Calculated properties

[DFT (PBEsol)] (0001) β-Sn3N4 surface, 5.2 Å thin film: electron affinity χ = 5.6 eV
[DFT-LDA] (11-20) ordered Hg0.5Zn0.5Te surface [R3m, No. 160], 6.7 Å thin film: IP = 5.2 eV
[rev-vdW-DF2] TaInPI [P3m1], sheet, 1 layer: ΔHf = -0.2 eV per atom
[r2SCAN meta-GGA] ordered Ba0.5Ca0.5TiO3 [Amm2, No. 38], V_{O}^{0} (3-fold site), 30 atoms/cell: average outward relaxation of the first-neighbor shell around the defect = -0.004 Å, maximum change in position of a host atom = 0.258 Å
[r2SCAN meta-GGA] Pa [Fm-3m], La substituting for Pa, 1 in 27 (remark: doubtful): substitution energy = 0.6 eV
[optB88-vdW] (11-20) RuMo surface [P-6m2, No. 187], 12.3 Å thin film (remark: doubtful: it includes the strain energy of another functional's geometry): specific surface energy = 2.8 J m⁻²
[DFT (PBEsol)] (100) TiNbO4 surface [Cmmm, No. 65], 13.2 Å thin film: specific surface energy = 0.7 J m⁻²
[DFT-LDA] (0001) LuOF surface [R-3m, No. 166], 18.6 Å thin film: specific surface energy = 1.3 J m⁻²